Simulation summary

At the r2SCAN+rVV10//rev-vdW-DF2 level, an adlayer of atomic Ru on Ru/Si-terminated CsCl-type RuSi(110) (supercell area of 0.97 nm²) (remark: not checked against measurements; lies above a mixture of thinner and denser layers in rev-vdW-DF2) shows an integral formation energy per adsorbate at 6.2 nm⁻², Ru(s) reference of 1.39 eV.